crystal & symmetry & system & method & remark & migration energy in the (001) plane [eV] & highest saddle-point energy for solute jumps, relative to the most stable solute–vacancy pair [eV] \\
\hline
Ti$_{3}$SiC$_{2}$ (titanium silicocarbide) & P6$_{3}$/mmc & gold diffusion by exchange with a vacancy, on Si's site, paired with a vacancy of Si & r2SCAN & not checked against measurements; activation energies built on it missed their lab check & 0.52 & 0.19 \\